Calculated properties

ordered AlP₀.₅As₀.₅ (No. 160) by GFN1-xTB (tight binding) → V/N 21 Å3/atom
aluminum orthotantalate (No. 115) by WC (remark: doubtful: it includes the strain energy of another functional's geometry) → heat of formation -2.9 eV/atom
BiCa₂NbO₆ (No. 25) by DFT-LDA (remark: doubtful: it includes the strain energy of another functional's geometry) → heat of formation -2.6 eV/atom
TiV (Cmmm) by DFT (PBE) → total density of states (TDOS) at EF 2.162 states/eV per atom, Fermi velocity averaged over the Fermi surface 2.856 10⁵ m/s